First-principles data

V3Mo2Ru (space group Cmmm) by r²SCAN => minimum over directions of the phonon-limited resistivity ρ at 300 K (r2SCAN, with SOC correction if any) 9.85 μΩ-cm
Nb3C2 (space group R-3m), spin-orbit: if heavy by r²SCAN => minimum over directions of the phonon-limited resistivity ρ at 300 K (r2SCAN, with SOC correction if any) 13.93 μΩ-cm, ratio of worst-direction to best-direction resistivity in r2SCAN, after any SOC correction 1.38, ρph(77 K) from Ziman's formula (r2SCAN, with any SOC correction) 1.47 μΩ-cm, phonon-limited temperature coefficient of resistivity α (300 K) 0.451 % per K, electron transport relaxation time τtr at 300 K (Drude model, r2SCAN, incl. any SOC correction) 10.8 fs, ħω_p (r2SCAN, incl. any SOC correction) 5.14 eV
Sr3Ga4Ge4 (space group C2/m) by r²SCAN => minimum over directions of the phonon-limited resistivity ρ at 300 K (r2SCAN, with SOC correction if any) 35.77 μΩ-cm
ZrTi3N4 (space group Pm-3m) by r²SCAN => minimum over directions of the phonon-limited resistivity ρ at 300 K (r2SCAN, with SOC correction if any) 22.44 μΩ-cm, phonon-limited resistivity–density product at 300 K 132.3 μΩ cm g/cm³
Y3Co2B2N3 (space group I4/mmm) by r²SCAN => minimum over directions of the phonon-limited resistivity ρ at 300 K (r2SCAN, with SOC correction if any) 19.57 μΩ-cm
Mg5Rh6Ge (space group Immm) by r²SCAN => minimum over directions of the phonon-limited resistivity ρ at 300 K (r2SCAN, with SOC correction if any) 6.30 μΩ-cm
Pd8In2As (space group P4/mmm) by r²SCAN => minimum over directions of the phonon-limited resistivity ρ at 300 K (r2SCAN, with SOC correction if any) 10.51 μΩ-cm
Sr3ZnIn (space group P21/m), spin-orbit: if heavy by r²SCAN => minimum over directions of the phonon-limited resistivity ρ at 300 K (r2SCAN, with SOC correction if any) 47.85 μΩ-cm, ratio of worst-direction to best-direction resistivity in r2SCAN, after any SOC correction 3.63, ρph(77 K) from Ziman's formula (r2SCAN, with any SOC correction) 20.82 μΩ-cm, (1/ρ)(dρ/dT) of the phonon-limited resistivity at 300 K in r2SCAN with any SOC correction 0.338 % per K, electron transport relaxation time τtr at 300 K (Drude model, r2SCAN, incl. any SOC correction) 8.0 fs, ħω_p (r2SCAN, incl. any SOC correction) 2.61 eV
CdIn5S8 (space group F-43m) by r²SCAN => minimum over directions of the phonon-limited resistivity ρ at 300 K (r2SCAN, with SOC correction if any) 154.03 μΩ-cm
TmSc4Ag5 (space group P4/mmm), spin-orbit: if heavy by r²SCAN => minimum over directions of the phonon-limited resistivity ρ at 300 K (r2SCAN, with SOC correction if any) 21.12 μΩ-cm, ratio of worst-direction to best-direction resistivity in r2SCAN, after any SOC correction 1.19, ρph(77 K) from Ziman's formula (r2SCAN, with any SOC correction) 4.62 μΩ-cm, phonon-limited temperature coefficient of resistivity α (300 K) 0.346 % per K, electron transport relaxation time τtr at 300 K (Drude model, r2SCAN, incl. any SOC correction) 8.9 fs, ħω_p (r2SCAN, incl. any SOC correction) 4.97 eV
Nd2Ni2Rh (space group Cmce) by r²SCAN => minimum over directions of the phonon-limited resistivity ρ at 300 K (r2SCAN, with SOC correction if any) 35.63 μΩ-cm
MgZr3 (space group Pm-3n) by r²SCAN => minimum over directions of the phonon-limited resistivity ρ at 300 K (r2SCAN, with SOC correction if any) 80.22 μΩ-cm
LaMg6In6 (space group Immm) by r²SCAN => minimum over directions of the phonon-limited resistivity ρ at 300 K (r2SCAN, with SOC correction if any) 20.52 μΩ-cm, phonon-limited resistivity–density product at 300 K 125.3 μΩ cm g/cm³
Sc5Se5S2 (space group C2/m) by r²SCAN => minimum over directions of the phonon-limited resistivity ρ at 300 K (r2SCAN, with SOC correction if any) 48.73 μΩ-cm
TiNbB4 (space group Immm), spin-orbit: if heavy by r²SCAN => minimum over directions of the phonon-limited resistivity ρ at 300 K (r2SCAN, with SOC correction if any) 5.62 μΩ-cm, ratio of worst-direction to best-direction resistivity in r2SCAN, after any SOC correction 1.13, ρph(77 K) from Ziman's formula (r2SCAN, with any SOC correction) 0.27 μΩ-cm, (1/ρ)(dρ/dT) of the phonon-limited resistivity at 300 K in r2SCAN with any SOC correction 0.504 % per K, electron transport relaxation time τtr at 300 K (Drude model, r2SCAN, incl. any SOC correction) 18.4 fs, ħω_p (r2SCAN, incl. any SOC correction) 6.68 eV
CaNi2Al (space group P63/mmc) by r²SCAN => minimum over directions of the phonon-limited resistivity ρ at 300 K (r2SCAN, with SOC correction if any) 8.10 μΩ-cm
Ti3GaN (space group Cmcm) by r²SCAN => minimum over directions of the phonon-limited resistivity ρ at 300 K (r2SCAN, with SOC correction if any) 15.63 μΩ-cm
NiRhAs (space group P4/nmm) by r²SCAN => minimum over directions of the phonon-limited resistivity ρ at 300 K (r2SCAN, with SOC correction if any) 12.48 μΩ-cm
O-phase Ti2NbAl by r²SCAN => minimum over directions of the phonon-limited resistivity ρ at 300 K (r2SCAN, with SOC correction if any) 59.14 μΩ-cm
CaCu4P2 (space group P42/mnm) by r²SCAN => minimum over directions of the phonon-limited resistivity ρ at 300 K (r2SCAN, with SOC correction if any) 10.38 μΩ-cm
C15 ScAl2 (space group Fd-3m) by r²SCAN => minimum over directions of the phonon-limited resistivity ρ at 300 K (r2SCAN, with SOC correction if any) 16.14 μΩ-cm
ZrNbSi (space group Pnma) by r²SCAN => minimum over directions of the phonon-limited resistivity ρ at 300 K (r2SCAN, with SOC correction if any) 24.55 μΩ-cm
orthorhombic Y3Ge5 by r²SCAN => minimum over directions of the phonon-limited resistivity ρ at 300 K (r2SCAN, with SOC correction if any) 67.95 μΩ-cm
KZr4Se8 (space group R-3m) by r²SCAN => minimum over directions of the phonon-limited resistivity ρ at 300 K (r2SCAN, with SOC correction if any) 82.06 μΩ-cm